crystal & space group & system & method & remark & result \\
\hline
sulvanite-type Cu3VSe4 & - & Cl substituting for Se (Cl_{Se}), 1 of 16 replaced & PBEsol & - & substitution energy 0.6 eV \\
epsilon-FeSi & P213 & Co substituting for Fe, 25% Co & LDA (VWN) & doubtful: the moment doesn't fit the electron count, so bands are partly filled on this k-mesh & net spin moment of the cell 1.944 μB; largest spin moment on one atom 0.601 μB \\